First-principles data

| compound | system | theory | remark | result |
|---|---|---|---|---|
| pristine NiSi(010) in the Pnma setting with b as the smallest lattice parameter | Cr atom (bonded to 6 C) of intact adsorbed Cr(CO)6, coverage 0.89 × 10¹⁴ cm⁻² | r2SCAN+rVV10 | the thin slab distorts; the surface is metastable, as it has a lower form; at best metastable, as a reacted form is lower | distance from Cr to its nearest bonded C neighbour 1.87 angstrom; max. Cr-C bond distance 2.10 angstrom; height above the topmost non-hydrogen atom of the adsorbate-free surface 3.0 angstrom |
| hydroxylated α-Al2O3(0001), with 15.3 bridging OH per nm² | Cr atom (in C5CrO5; bonded to 5 C, and to O of the surface) of the adsorbed product of the step Cr(CO)6 → Cr(CO)5* + CO, coverage 0.73 per nm² | r2SCAN+rVV10 | the product may have lower forms | distance from Cr to its nearest bonded C neighbour 1.82 angstrom; max. Cr-C bond distance 1.90 angstrom; adsorbate–surface Cr–O bond length 2.30 angstrom; height above the topmost non-hydrogen atom of the adsorbate-free surface 2.5 angstrom |
| surface-hydroxylated m-HfO₂(-111) (2.3 OH_t and 2.3 OH_br per nm²) | Cr atom (in C5CrO5; bonded to 5 C, and to O of the surface) of the adsorbed product of the step Cr(CO)6 → Cr(CO)5* + CO, coverage 0.76 × 10¹⁴ cm⁻² | r2SCAN+rVV10 | the product may have lower forms | distance from Cr to its nearest bonded C neighbour 1.83 angstrom; max. Cr-C bond distance 1.93 angstrom; adsorbate–surface Cr–O bond length 2.17 angstrom; height above the topmost non-hydrogen atom of the adsorbate-free surface 1.9 angstrom |